bare Ru(0001) surface, bis(cyclopentadienyl)ruthenium adsorbed on a full inhibitor layer of 3-hexyne (bound by hexyne → C6H9* + ½ H2; 3.2 per nm²), at a gas pressure of 10 Pa, in a 1.57 nm² simulation cell; transition-state theory on rev-vdW-DF2//r²SCAN+rVV10 (remark: not checked against measurements; with estimated vibrations); log10(θ) at adsorption-desorption equilibrium for the intact molecule, 250 °C, reactions ignored -7.7
a-SiO2 (4.1 OH/nm²), (cyclopentadienyl)tris(dimethylamido)hafnium adsorbed on a full inhibitor layer of butylphosphonic acid (bound by BuPO3H2 + OH* → PC4H10O3* + H2O; 3.4 per nm²), at a gas pressure of 10 Pa, in a 1.45 nm² simulation cell; transition-state theory on ωB97M-V//r²SCAN+rVV10 (remark: not checked against measurements; one patch of a glass that a learned potential made; the slab has a lower form; with estimated vibrations); log10(θ) at adsorption-desorption equilibrium for the intact molecule, 250 °C, reactions ignored -8.1
bare W(110) surface, tetrakis(dimethylamido)hafnium adsorbed on a full inhibitor layer of iodoethane (bound by EtI → C2H4* + I* + ½ H2; 2.7 per nm²), at a gas pressure of 10 Pa, in a 1.48 nm² simulation cell; transition-state theory on optB88-vdW//r²SCAN+rVV10 (remark: not checked against measurements; with estimated vibrations); log10(θ) at adsorption-desorption equilibrium for the intact molecule, 250 °C, reactions ignored -7.0
a-Si3N4 slab terminated by NH2 (4.3 nm⁻²) and NH (4.3 nm⁻²), tetrakis(dimethylamido)hafnium adsorbed on a full inhibitor layer of acetic acid (bound by AcOH + NH2* → C2H3O2* + NH3; 4.3 per nm²), less one molecule per cell,, at a gas pressure of 10 Pa, in a 1.16 nm² simulation cell; transition-state theory on ωB97M-V//r²SCAN+rVV10 (remark: not checked against measurements; one patch of a glass that a learned potential made; the slab has a lower form; with estimated vibrations); log10(θ) at adsorption-desorption equilibrium for the intact molecule, 250 °C, reactions ignored -6.1
amorphous Al2O3 with 7.2 OH per nm², butylsilane adsorbed, 1.11 nm² cell, gas at 10 Pa; transition-state theory on optB88-vdW//r²SCAN+rVV10 (remark: not checked against measurements; includes a surface proton's move; one patch of a glass that a learned potential made; the slab has a lower form); log10(θ) at adsorption-desorption equilibrium for the intact molecule, 250 °C, reactions ignored -5.5